DFT results

PBE gives Na2Au [I4/mcm] a density of states within about 0.2 eV of the Fermi level of 0.308 states/eV per atom.
LDA gives hexagonal GeZnSSe [#187] a mean electron effective mass of 0.16 m_e.
PBE gives trigonal Fe5Co [#164] a lattice constant a of 2.487 Å, a lattice constant c of 12.27 Å, a density of 8.541 g/cm³, a mean distance to the nearest neighbour of 2.467 Å, a shortest distance from Fe to its first shell of neighbours of 2.447 Å and a longest distance from Fe to its first shell of neighbours of 2.548 Å.
PBEsol gives PtNi3GeSi [P3m1] a formation energy of -0.43 eV/atom.